Computed values

Zr4S2Se5Te (P3m1), -0.75% biaxial strain in the (0001) plane
functional: sX-LDA
computed band gap: 0.00 eV

Ti₃STe₅ (P3m1), +3% biaxial strain in the (0001) plane
functional: LDA
computed band gap: 0.00 eV